| crystal | symmetry | system | expt. | method | remark | specific surface energy [J/m2] |
|---|---|---|---|---|---|---|
| NiSnSb2 | R3m | (11-20) surface, 4.2 Å film | - | SevenNet-0 (machine-learned potential) | - | 0.4 |
| Cu2TlSe2(101) surface | I4/mmm | 11.0-Å-thick slab | - | DFT-r2SCAN | doubtful: it includes the strain energy of another functional's geometry | 0.4 |
| rock salt MnO(110) surface | - | 4.7-Å-thick slab | - | MACE-MPA-0 (machine-learned potential) | not the ground state | 1.3 |
| Sr2HfTiO6 | I4/m | (100) surface, 8.5 Å film | - | MACE-MPA-0 (machine-learned potential) | - | 1.1 |
| BaSrZr2O6(100) surface | I-42m | 11.8-Å-thick slab | - | rigid-ion Morse (force field) | - | 2.0 |
| monoclinic Ga2S3(010) surface | Cc | 9.6-Å-thick slab | - | DFT-PBEsol | - | 0.5 |
| Cd4SSe3(010) surface | Cm | 4.3-Å-thick slab | - | DFT-PBE | - | 0.2 |
| AgAl3(11-20) surface | P-6m2 | 10.1-Å-thick slab | - | PET-MAD-S 1.6 (machine-learned potential) | - | 1.0 |
| IrCoSi2(100) surface | P21 | 9.1-Å-thick slab | - | PET-OMat-S (machine-learned potential) | - | 2.0 |
| RbBiO2(001) surface | C2/c | 12.6-Å-thick slab | - | SevenNet-0 (machine-learned potential) | - | 0.3 |
| BaHfO2(11-20) surface | R3m | 5.6-Å-thick slab | - | DFT-PBE | - | 0.1 |
| Tl2SnCl6(111) surface | Fm-3m | 5.9-Å-thick slab | - | RPBE | doubtful: it includes the strain energy of another functional's geometry | 0.0 |
| Mg3STe2 | P3m1 | (11-20) surface, 6.5 Å film | - | SevenNet-l3i5 (machine-learned potential) | - | 0.3 |
| Si2CGe | Pmn21 | (100) surface, 8.6 Å film | - | DFT-PBEsol | doubtful: it includes the strain energy of another functional's geometry | 1.3 |
| hcp Ag(11-20) surface | - | 4.3-Å-thick slab | Ag (Fm-3m): mean surface energy 1.14 J/m² (crystal-vapour) | BLYP | doubtful: it includes the strain energy of another functional's geometry | 0.4 |
| layered LiCoO2(11-20) surface | R-3m | 8.5-Å-thick slab | - | DFT-r2SCAN | doubtful: it includes the strain energy of another functional's geometry | 2.6 |
| MoGeSi | Cmcm | (001) surface, 4.6 Å film | - | optB88-vdW | doubtful: it includes the strain energy of another functional's geometry | 1.9 |
| InAlAsSb(11-20) surface | R3m | 6.6-Å-thick slab | - | DFT-PBE | - | 0.5 |
| Ga2PSb(110) surface | Pmn21 | 10.7-Å-thick slab | - | DFT (LDA) | doubtful: it includes the strain energy of another functional's geometry | 0.6 |
| CoNi2Si6(001) surface | Immm | 22.6-Å-thick slab | - | RPBE | doubtful: it includes the strain energy of another functional's geometry | 1.1 |
| TiW2 | C2/m | (100) surface, 11.8 Å film | - | PET-MAD-S 1.6 (machine-learned potential) | - | 3.3 |
| GeAlAsSe(110) surface | P4/mmm | 5.5-Å-thick slab | - | rVV10 | doubtful: it includes the strain energy of another functional's geometry | 0.3 |
| Pb3S2Se(10-10) surface | P-3m1 | 7.3-Å-thick slab | - | RPBE | doubtful: it includes the strain energy of another functional's geometry | 0.2 |
| Heusler FeCo2In(110) surface | - | 4.2-Å-thick slab | - | PET-OMat-S (machine-learned potential) | - | 1.4 |